Calculated properties

HfNaRbTe$_{3}$ (space group C2/c, monoclinic) by r²SCAN+rVV10 → Na NQCC (absolute value) 1.11 MHz, maximum sodium nuclear quadrupole resonance (NQR) frequency 0.554 MHz, principal EFG component V$_{zz}$ at the Hf site 8.09 ×10²¹ V/m², η$_{Q}$(Hf) 0.86, Hf NQCC (absolute value) 659 MHz, maximum hafnium nuclear quadrupole resonance (NQR) frequency 130 MHz
C6H15F4NS (space group P-1) by r²SCAN+rVV10 → S NQCC (absolute value) 22.4 MHz, maximum sulfur nuclear quadrupole resonance (NQR) frequency 11.3 MHz
La4Ni2N (space group C2/m) by r²SCAN → N NQCC (absolute value) 0.176 MHz, maximum nitrogen nuclear quadrupole resonance (NQR) frequency 0.163 MHz
ScMnPt2 (space group Pmmm) by r²SCAN → Mn NQCC (absolute value) 12.7 MHz, maximum manganese nuclear quadrupole resonance (NQR) frequency 3.63 MHz
CrB-type VB (space group Cmcm) by r²SCAN → B NQCC (absolute value) 0.107 MHz, maximum boron nuclear quadrupole resonance (NQR) frequency 0.053 MHz
Zn$_{3}$PtNi$_{2}$Hf$_{3}$ (space group P$\bar{6}$2m, hexagonal) by r²SCAN → Ni NQCC (absolute value) 24.9 MHz, maximum nickel nuclear quadrupole resonance (NQR) frequency 12.4 MHz, principal EFG component V$_{zz}$ at the Zn site 1.94 ×10²¹ V/m², η$_{Q}$(Zn) 0.37, Zn NQCC (absolute value) 5.71 MHz, maximum zinc nuclear quadrupole resonance (NQR) frequency 1.67 MHz
Ga$_{3}$LaSrO$_{7}$ (space group Cmm2, orthorhombic) by r²SCAN → La NQCC (absolute value) 102 MHz, maximum lanthanum nuclear quadrupole resonance (NQR) frequency 21.8 MHz
RuZr$_{2}$Sc (space group Immm, orthorhombic) by r²SCAN → Zr NQCC (absolute value) 31.6 MHz, maximum zirconium nuclear quadrupole resonance (NQR) frequency 9.33 MHz, principal EFG component V$_{zz}$ at the Ru site -7.90 ×10²¹ V/m², η$_{Q}$(Ru) 0.72, Ru NQCC (absolute value) 87.8 MHz, maximum ruthenium nuclear quadrupole resonance (NQR) frequency 24.3 MHz
Sc2RuGa (space group P4/mmm) by r²SCAN → Ru NQCC (absolute value) 68.9 MHz, maximum ruthenium nuclear quadrupole resonance (NQR) frequency 20.7 MHz, principal EFG component V$_{zz}$ at the Ga site -1.15 ×10²¹ V/m², η$_{Q}$(Ga) 0.00, Ga NQCC (absolute value) 4.76 MHz, maximum gallium nuclear quadrupole resonance (NQR) frequency 2.38 MHz
Pd2Au3Bi2 (space group P-1) by r²SCAN → Bi NQCC (absolute value) 177 MHz, maximum bismuth nuclear quadrupole resonance (NQR) frequency 27.8 MHz
SnNi$_{2}$Sc (space group P6$_{3}$/mmc, hexagonal) by r²SCAN → Ni NQCC (absolute value) 15.4 MHz, maximum nickel nuclear quadrupole resonance (NQR) frequency 7.70 MHz, principal EFG component V$_{zz}$ at the Sn site 19.9 ×10²¹ V/m², η$_{Q}$(Sn) 0.00
CeCoGa (space group C2/m) by r²SCAN → Ga NQCC (absolute value) 25.6 MHz, maximum gallium nuclear quadrupole resonance (NQR) frequency 14.7 MHz
Al$_{3}$Cu$_{2}$NiHf$_{2}$Y (space group Amm2, orthorhombic) by r²SCAN → Cu NQCC (absolute value) 17.1 MHz, maximum copper nuclear quadrupole resonance (NQR) frequency 8.62 MHz
Ca2MgAu3Ge4 (space group P-4m2) by r²SCAN → Mg NQCC (absolute value) 3.66 MHz, maximum magnesium nuclear quadrupole resonance (NQR) frequency 1.10 MHz
CrSrF$_{5}$ (space group P2$_{1}$2$_{1}$2$_{1}$, orthorhombic) by r²SCAN+U → Cr NQCC (absolute value) 10.7 MHz, maximum chromium nuclear quadrupole resonance (NQR) frequency 5.38 MHz
MgZr3Zn2 (space group P4/mmm) by r²SCAN → Zn NQCC (absolute value) 2.90 MHz, maximum zinc nuclear quadrupole resonance (NQR) frequency 0.871 MHz
Al$_{2}$ZnCu (space group R$\bar{3}$m, rhombohedral) by r²SCAN → Zn NQCC (absolute value) 12.7 MHz, maximum zinc nuclear quadrupole resonance (NQR) frequency 3.80 MHz, principal EFG component V$_{zz}$ at the Al site -1.00 ×10²¹ V/m², η$_{Q}$(Al) 0.00, Al NQCC (absolute value) 3.54 MHz, maximum aluminum nuclear quadrupole resonance (NQR) frequency 1.06 MHz
Pd$_{3}$Ca$_{2}$Ge$_{2}$ (space group C2/m, monoclinic) by r²SCAN → Ge NQCC (absolute value) 20.2 MHz, maximum germanium nuclear quadrupole resonance (NQR) frequency 3.36 MHz
ordered Hf$_{0.5}$Zr$_{0.5}$Ni$_{2}$Al (space group P$\bar{6}$m2, hexagonal) by r²SCAN → Zr NQCC (absolute value) 29.1 MHz, maximum zirconium nuclear quadrupole resonance (NQR) frequency 8.72 MHz, principal EFG component V$_{zz}$ at the Al site 3.91 ×10²¹ V/m², η$_{Q}$(Al) 0.00, Al NQCC (absolute value) 13.9 MHz, maximum aluminum nuclear quadrupole resonance (NQR) frequency 4.16 MHz
ScCdRbCl$_{6}$ (space group P$\bar{3}$1c, trigonal) by r²SCAN+rVV10 → Cl NQCC (absolute value) 11.7 MHz, maximum chlorine nuclear quadrupole resonance (NQR) frequency 6.11 MHz
Sr2PdPt3Sn4 (space group P-4m2) by r²SCAN → Pd NQCC (absolute value) 76.7 MHz, maximum palladium nuclear quadrupole resonance (NQR) frequency 23.0 MHz
NiCoY$_{3}$ (space group C2/m, monoclinic) by r²SCAN → Ni NQCC (absolute value) 15.5 MHz, maximum nickel nuclear quadrupole resonance (NQR) frequency 7.77 MHz
MnHf$_{2}$Si$_{2}$ (space group P4/mbm, tetragonal) by r²SCAN → Mn NQCC (absolute value) 5.11 MHz, maximum manganese nuclear quadrupole resonance (NQR) frequency 1.53 MHz, principal EFG component V$_{zz}$ at the Si site -1.95 ×10²¹ V/m², η$_{Q}$(Si) 0.69
HgKAs (space group P6$_{3}$/mmc, hexagonal) by r²SCAN+rVV10 → As NQCC (absolute value) 161 MHz, maximum arsenic nuclear quadrupole resonance (NQR) frequency 80.7 MHz